Computed values

[r²SCAN] PtRhRuV (#47) (remark: metallic, and in good metals electrons carry most of the heat): electronic thermal conductivity at 300 K from the Wiedemann–Franz law (PBEsol) = 64 W/mK, Pugh's ductility index (B/G) = 1.61, longitudinal wave speed cL = 6.26 km/s, transverse sound velocity = 3.65 km/s, average speed of sound = 4.05 km/s, Debye temperature = 503 K, κ_min = 1.3 W/mK
[r2SCAN+U] F₃K₂MnO₄S (#60): net magnetic moment μ = 0.00 μ_B/atom
[r²SCAN] In₃La₄Pd (#123): 5d orbital population per La atom (occupied states) = 2.1, occupied La 5d band center relative to the Fermi level = -1.79 eV, 4f orbital population per La atom (occupied states) = 0.1, occupied La 4f band center relative to the Fermi level = -1.30 eV, 4d orbital population per Pd atom (occupied states) = 9.2, occupied Pd 4d band center relative to the Fermi level = -3.24 eV
[r2SCAN+rVV10] CaPbSe2 (P4/mmm): 6s orbital population per Pb atom (occupied states) = 1.9, occupied Pb 6s band centre relative to the VBM = -7.49 eV, 6p orbital population per Pb atom (occupied states) = 1.7, 4p orbital population per Se atom (occupied states) = 5.0, occupied Se 4p band centre relative to the VBM = -2.61 eV
[r²SCAN] MgRuSnZr (#216): n-type DOS effective mass = 1.7 mₑ, effective density of states for electrons at T = 300 K = 5.8e+19 cm^-3, energy separation to the next conduction band = 0.36 eV, effective hole mass = 0.67 mₑ, effective hole mass for density of states calculations = 2.6 mₑ, NV (300 K) = 1.1e+20 cm^-3
[r²SCAN] Hf2Mn3Ge (P63/mmc): abs(m_spin) on Hf (SOC) = 0.34 μB, abs(m_spin) on Mn (SOC) = 3.13 μB
[r²SCAN] W2MoMnB4 (Pmm2): R at λ = 450 nm = 52 %, R at λ = 550 nm = 55 %, R at λ = 633 nm = 57 %, R at λ = 650 nm = 57 %
[r2SCAN+U+rVV10] CrF₃In (#12): C44 = 12.4 GPa, C55 = 5.5 GPa, C66 = 16.3 GPa, C15 = 3.8 GPa, C25 = 3.0 GPa, C35 = 2.0 GPa